DFT results

| crystal | system | functional | remark | result |
|---|---|---|---|---|
| aqueous oxidation of the Si-Si bond of SiH2(NH2)-SiH3 (a cluster model of silicon-rich nitride) by HO2⁻ | 1 M etchant, +3 explicit H2O, multi-step oxidation | ωB97M-V/SMD//B3LYP-D4 | this method missed its lab check; the change with temperature is unreliable; probably overstates the barrier, as another protonated group would leave first | Gibbs free energy barrier at 80 °C (largest rise from the reactants or any preceding minimum, including off-path minima) 49.5 kJ/mol; per-bond log10 TST rate (rate in s⁻¹) for 1 M etchant at T = 80 °C 5.5 |
| clean Ru(0001) | band of the C-C stretch of CH bonded to two C and Ru (mixed with the bend of CH bonded to two C and Ru; the 5th highest in wavenumber of 5 such; one mode per cell) at the reacting site after the step RuCp2 → Ru(C5H5)* + C5H5*, 1.0 nm² surface cell | r2SCAN+rVV10 | such values missed their lab check in r2SCAN+rVV10; the product may have lower forms | harmonic vibrational wavenumber ν̃ 933 cm-1; harmonic vibrational frequency upon H-to-D isotopic substitution 728 cm-1 |
| amorphous SiCN:H with a hydrogen content of 21 at.% (simulation cell Si₄₆N₃₂C₂₆H₂₈) | reaction Si-H + HBr → Si-Br + H2 of one molecule with one Si-H bond, at one 1.5 Å bond picked as typical, with the attacked Si bonded to H at 1.50, C at 1.78, C at 1.82 and C at 1.97 Å, and the leaving H to 1 Si, at the transition state | r2SCAN+rVV10 | the glass is a bond-switching model; other bonds change too | ν_imag (rest of the glass frozen) 78 cm-1; Si(attacked)–H(leaving) distance 2.41 Å; d(Si–Br) between the attacked atom and the Br from the molecule 3.22 Å; distance of the transferred hydrogen atom from the molecule's bromine atom 2.32 Å; leaving-H to transferred-H distance 0.76 Å |
| MoS2 | recoiling Mo atom, 2H polytype, bonded to 6 S, 150-atom cell at 0 K, at r2SCAN+rVV10's lattice, kicked about 3° off [0001], 48° from pointing at a bonded neighbour, on a line that passes 0.2 Å from the S atom 4.7 Å ahead, one trajectory after a recoil of 15.7 eV | RPBE on r2SCAN geometries | not checked against measurements; run without spin, though a magnetic state lies lower | stored energy of the relaxed damage 7.22 eV |
| alpha-cristobalite SiO₂ (101) surface carrying 4.9 × 10¹⁴ NH₂/cm² | those unreacted N-H bonds that were held in place (2 per cell) around the step N-H* + HfCl4 → N-HfCl3* + HCl, 1.6 nm² surface cell | finite-field PBEsol | not checked against measurements; one of several forms of this termination; each bond is taken as a local mode | total IR intensity of their stretching modes before the reaction step (electric field normal to the surface) 9 km/mol |
| amorphous indium gallium zinc oxide with an atomic ratio of In:Ga:Zn = 2:1:2 | O atom (bonded to 2 In and 1 Zn; 2.97 Å from the defect) at an O vacancy holding one H (charge +1; as H on metal; the missing O was bonded to 2 In and 1 Zn; nearest metals In at 2.0 Å, Zn at 2.1 Å, In at 2.1 Å, Zn at 2.9 Å and Ga at 3.6 Å) | LAK on r2SCAN geometries | such values missed their lab check; a learned potential made the glass | C_Q(¹⁷O) 4.47 MHz |
| non-crystalline HfO₂ carrying 6.7 fluorine atoms per nm² of surface | surface Hf atom (bonded to 3 O and 3 F, and to F of the adsorbate; 2.7 Å below the adsorbate-free surface's top heavy atom) beside intact adsorbed HF, at a coverage of 0.84/nm² | PBEsol ΔSCF on r2SCAN+rVV10 geometries | its lab check passed, but had no case like this; one small patch, and a learned potential made the glass; the surface is metastable, as it has a lower form; its calibration, in a metal, may not carry over; at best metastable, as a reacted form is lower; a bond of the surface opens; less sure for a transition metal in a compound | Hf 4f7/2 binding energy (referenced to the vacuum level of the adsorbate-free surface, calibrated to one measured line) 22.31 eV |
| amorphous In-Ga-Zn oxide (In:Ga:Zn = 3:1:2) | hydroxyl's O at an O vacancy holding two H (charge +2) | HSE06 ΔSCF on r2SCAN geometries | a learned potential made the glass; some sites include a lasting rearrangement of the glass | 1σ scatter in ΔEB(O 1s) over 7 sites 0.39 eV |